[r2SCAN] half-Heusler ScPtSb(311) [F-43m], outermost layer half a layer of Sc, subsurface Sb, from the bulk band edges: ionization energy = 3.55 eV
[r2SCAN+rVV10 with HSE06 band edges] GaS [R-3m], substitutional phosphorus impurity at the sulfur site, at the chemical potential limit most favorable to the defect: formation energy with Fermi level at valence band top (charge 0) = 1.63 eV, formation energy with Fermi level at valence band top (charge -1) = 2.02 eV
[r2SCAN+rVV10] Ag2HgGeTeS3(110) [Cm], outermost layer half a layer of Hg, subsurface S, from the bulk band edges: ionization energy = 5.31 eV
[r2SCAN with HSE06 band edges] Sr3WO6 [P21/c], interstitial hydrogen (remark: further charges may be stable): unpaired electrons (charge +1) = 0.00, unpaired electrons (charge 0) = 1
[r2SCAN] ScTaO4 [Pnc2], hole trapped by its own lattice distortion: trapping energy = 0.71 eV, level above valence band = 1.90 eV, distortion energy = 1.19 eV, hopping barrier = 0.22 eV
[r2SCAN with HSE06 band edges] BiZn2VO6 [P-1], substitutional tin impurity at the bismuth site, at the chemical potential limit most favorable to the defect (remark: further charges may be stable): formation energy with Fermi level in mid gap = 1.19 eV
[r2SCAN] Mg3Nb6O11(01-11) [P-3m1], outermost layer Nb4O5, subsurface Mg, from the bulk band edges: electron affinity = 3.06 eV
[r2SCAN] NaInGe2O6(11-1) [C2/c], outermost layer NaO, subsurface Ge: outer atoms move out from slab middle (Na) = -0.29 Å, outer atoms move out from slab middle (O) = -0.09 Å
[r2SCAN+rVV10] PdH2S4O14(100) [P21/c], outermost layer H, subsurface O, from the bulk band edges: ionization energy = 7.46 eV
[r2SCAN] MgO [Fm-3m], (110) surface, ending in half a plane of MgO over MgO, from the bulk band edges: ionization energy = 5.56 eV; vs experimental value: MgO (Fm-3m): ionisation energy 9.1 eV (UPS)
[r2SCAN] Nb7Ru6B8 [P6/m], (11-20) surface, ending in Nb over NbB: outer atoms move out from slab middle (Nb) = -0.12 Å
[r2SCAN+rVV10 with HSE06 band edges] ScInSe2 [R3m], vacancy on the selenium sublattice, 3a site (0, 0, 0.6), most favorable growth conditions for the defect (remark: further charges may be stable): formation energy with Fermi level at valence band top (charge +2) = 2.29 eV, formation energy with Fermi level at valence band top (charge +1) = 2.67 eV, formation energy with Fermi level at valence band top (charge 0) = 3.07 eV